scandium digermanide in Cmcm was studied in LDA, where its mass per unit volume equals 6.11 g cm⁻³, its energy above the convex hull of competing phases equals -35 meV atom⁻¹ and its Fermi-level density of states equals 0.36 per eV per atom.